DFT results

Formula & Space group & Method & Formation energy referenced to the P63mc phases of SnS$_2$ and ZrS$_2$ [meV atom⁻¹] \\
\hline
Zr$_3$SnS$_8$ & Cm & rev-vdW-DF2 & 34.20 \\